Simulation summary

- SiPH₆F, 2D sheet: PW91 (remark: doubtful) CBM depth below vacuum 1.55 eV
- germanous oxide (GeO) [Pnma]: rSCAN calculated minimum vertical band gap 1.905 eV
- silver tantalate (AgTaO₃) [R3̄c]: PBEsol highest zone-center phonon frequency of the computed cell 903.4 1/cm
- Zn₃Al₅ [P2/m], with the lattice vectors of Cd₃Al₅: r²SCAN average nearest-neighbor distance 2.878 Å, average distance from the Zn site to its 12 nearest neighbors 2.989 Å
- TiWNi₄ [C2/m], ε_biax = +2% in the (010) plane: PBE volume per atom 12.6 Å³/atom
- Pt₂Ge [P6₃/mmc]: LAK density of states within about 0.2 eV of the Fermi energy 0.455 states/eV per atom
- TaN [P-62m], +1.6% uniaxial strain along [0001]: PBEsol calculated energy gap 0.00 eV; vs measured: unstrained TaN (ε, hexagonal, P-62m): band gap = 0 eV (a metal, no gap)
- Ge₆O [P3̄1m], under 20 GPa: PBEsol volume per atom 14.3 Å³/atom
- InTe, sheet: r²SCAN CBM depth below vacuum 3.78 eV
- gold (Au): AM05 D(E_F) 0.276 states/eV per atom, average band velocity magnitude at E_F 13.81 10⁵ m/s, elastic stiffness c11 178.1 GPa, elastic stiffness c12 157.0 GPa; vs measured: C11 = 190 GPa, C12 = 157 GPa (fcc)
- Ge₂As₂Te₅ [P3̄m1], ε_biax = -1.6% in the (0001) plane: HSE06@PBE calculated energy gap 0.43 eV
- SnZrWTe₆ [P3m1]: r²SCAN+rVV10 density of states within about 0.2 eV of the Fermi energy 0.452 states/eV per atom